According to r2SCAN+rVV10//rev-vdW-DF2, SiClN(CH3)2* → N(CH3)2* + SiCl* on the Si-terminated TiSi(210) surface (b < c < a) (remark: not checked against measurements) has a reaction energy for separately adsorbed reactants and products of 0.70 eV. According to rev-vdW-DF2//r2SCAN+rVV10, the ligand transfer F* + Si(CH3)4 → CH3* + SiF(CH3)3, which hands CH3 to a top Hf atom (originally bonded to 5 F and 1 O) on amorphous HfO2 film surface carrying 6.7 fluorine atoms per nm² (1.19 nm^2 surface supercell) (remark: r2SCAN+rVV10 missed its lab check on barriers; one patch of a glass that a learned potential made; the surface is metastable, as it has a lower form) has an energy barrier from the adsorbed state of 1.96 eV, a transition-state energy vs. reactants at infinite separation of 1.44 eV, an energy barrier of the back reaction from the adsorbed products of 1.01 eV and an overall energy barrier, desorption included (largest energy rise from any state to any later state) of 1.96 eV. At the r2SCAN on PBEsol geometries level, randomly placed interstitial H atoms in TiSi2 (space group Fddd) (defect-to-lattice-site ratio 2.9:100) shows an approx. Ti share of PDOS(EF) of 82 %, an approx. Si share of PDOS(EF) of 18 % and an approx. H share of PDOS(EF) of 0.0 %. At the LDA on r2SCAN+rVV10 geometries level, an unsupported 6-cation-layer (100) slab cleaved from ferroelectric o-Hf0.5Zr0.5O2 (Pca21) (polar axis c, Hf and Zr in alternate planes, 1×2 cell, bare, doped with 1 Sr for Hf and 1 O vacancy per 51 Å² cell, dopants in the middle layers) (remark: not checked against measurements) shows a doping reaction energy (reactant: rock-salt SrO, by-product: monoclinic HfO2) of 1.002 eV per Sr. According to r2SCAN+rVV10, MgCp2 adsorbed on β-Si3N4(0001) with 6.0 OH and 6.0 NH per nm² (not dissociated, surface concentration 0.67E14 cm-2) (remark: the surface is metastable, as it has a lower form) has an E_def(surface) of 0.34 eV, an E_def(adsorbate) of 0.52 eV, an adsorbate-surface interaction energy relative to the deformed fragments of -1.48 eV and a dispersion component of the adsorption energy from the nonlocal correlation functional of -0.50 eV. According to LAK on r2SCAN geometries, an O atom (bonded to 3 In at 2.05 to 2.13 Å) in amorphous InGaZnO4 (defect-free, quenched sample 6) (remark: such values missed their lab check; a learned potential made the glass) has a NQCC C_Q for ¹⁷O of 4.02 MHz. At the r2SCAN ΔSCF level, F_O-N_O in α-Al2O3 (space group R-3c) (charge 0, atom: F with 4 Al at 1.87 to 2.26 Å, part of the defect) (remark: such values missed their lab check, which had only other elements) shows a F 1s binding energy minus that of fluorine substituting for oxygen in charge state +1 of -0.67 eV, an initial-state term of ΔEB(F 1s) (reference: F on the O site, defect charge +1) of -0.70 eV and a final-state screening term in ΔEB(F 1s) relative to F_O(q = +1) of 0.03 eV. At the DFT (r2SCAN) level, one impact of a neutral 6.8 eV Xe atom on bare Pt(111) slab (target at 0 K, bombarded at 45° to the normal, line of incidence 1.37 and 0.74 Å from two Pt atoms in the top surface plane, when the incident particle experiences the largest force) (remark: not checked against measurements; one trajectory, not a mean) shows a relative potential energy (reference: substrate at rest, projectile far from the surface) of 2.63 eV. According to ωB97M-V//ωB97X-D3(BJ), the gas-phase dissociative ionization e⁻ + ZrCp2Cl2 → ZrCpCl2⁺ + Cp + 2 e⁻ (remark: not checked against measurements) has an Eth (thermochemical, 0 K) of 10.67 eV. At the ωB97M-V//ωB97X-D3(BJ) level, the gas-phase dissociation SiMe3Et⁺ → SiMe2Et + CH3⁺ (remark: not checked against measurements) shows a dissociation energy at 0 K of 4.96 eV. According to optB88-vdW//rev-vdW-DF2, the CH2C(O)CHNCH2O* + O* → CH2C(O)CHNCHO* + OH* step on the (111) surface of Cu (remark: not checked against measurements) has a reaction energy for separately adsorbed reactants and products of -0.49 eV. At the rev-vdW-DF2 level, CH2NH2* → CH2NH* + H* on Ni(111) shows a r(N···H) of the scissile bond in the transition structure of 1.48 Å, a TS imaginary mode frequency with a frozen slab (absolute value) of 1234 cm⁻¹, a net QTAIM charge on the adsorbate in the transition state of -0.25 e and a ZPVE correction to the forward barrier height of -0.29 eV. According to PBE0-D3(BJ)//ωB97X-D3(BJ), the gas-phase dissociative ionization e⁻ + ZnCl2(OMe2) → ZnCl(OMe2)⁺ + Cl + 2 e⁻ (remark: not checked against measurements) has an Eth (thermochemical, 0 K) of 10.91 eV. According to r2SCAN + transition-state theory with r2SCAN vibrations, Al3Pt2 (space group P-3m1) (0.2 at.% Pt-rich) (remark: this method missed its lab check on diffusion in compounds; a lower path may exist) has an Ea(Pt, ∥ c, 300 °C) for net transport, non-tracer of 2.08 eV, a log10 of the mass-transport (non-tracer) diffusion coefficient of Pt along the c axis in cm²/s at 100 °C of -35.4, a log10 of the mass-transport (non-tracer) diffusion coefficient of Pt along the c axis in cm²/s at 300 °C of -25.5, a log10 of the mass-transport (non-tracer) diffusion coefficient of Pt along the c axis in cm²/s at 400 °C of -22.8, a D0,c(Pt), net-transport diffusivity, not tracer of 5e-08 cm²/s and an activation volume ΔV* of the net-transport diffusion coefficient of Pt along c (not the tracer coefficient) of 2.41 atomic volumes. At the r2SCAN+rVV10 level, polar orthorhombic (Pca21) HfO2 with Al on 18.8% of the cation sites and compensating vacancies on 4.69% of the O sites (stress-free, one quasi-random Hf26Al6O61 cell) (remark: not checked against measurements; the polar phase is strongly distorted; uncertain, as one strain is very soft) shows a bulk modulus (Voigt–Reuss–Hill average) of 158 GPa and a GH of 63 GPa. According to CCSD(T)//ωB97X-D3(BJ), the gas-phase reaction between WOCl4 and NH3 yielding the addition product W(NH2)(OH)Cl4 (remark: not checked against measurements; its basis overbinds saddles with such heavy atoms, so the barrier is probably too low) has an enthalpy of the singlet transition state relative to the separated reactants at 298 K of 127.1 kJ/mol.